Calculated properties

Within r2SCAN+rVV10, defect chalcopyrite Al2Te4Zn is found to have an enthalpy of formation of -0.55 eV/atom.
C3La2N6 in C2/m was studied in r2SCAN meta-GGA, where its volumetric mass density equals 4.00 g/cm³, its energy above the lowest-energy combination of other phases equals -335 meV per atom and its cohesive energy equals 6.33 eV/atom.